ωB97M-V//ωB97X-D3(BJ) predicts that the reaction of GeH4 with SiHCl3 to form GeH3SiCl3 and H2 in the gas phase has an Eckart-barrier tunneling enhancement factor at the highest saddle point at 100 °C of 4.8, an Eckart-barrier tunneling enhancement factor at the highest saddle point at 200 °C of 2.3, an Eckart-barrier tunneling enhancement factor at the highest saddle point at 300 °C of 1.7 and an Eckart-barrier tunneling enhancement factor at the highest saddle point at 400 °C of 1.5.
ωB97M-V//ωB97X-D3(BJ) predicts that the gas-phase protolysis MoH2Cp2 + H2O2 → MoH(OOH)Cp2 + H2 has an Eckart-barrier tunneling enhancement factor at the highest saddle point at 100 °C of 1.8, an Eckart-barrier tunneling enhancement factor at the highest saddle point at 200 °C of 1.4, an Eckart-barrier tunneling enhancement factor at the highest saddle point at 300 °C of 1.3 and an Eckart-barrier tunneling enhancement factor at the highest saddle point at 400 °C of 1.2.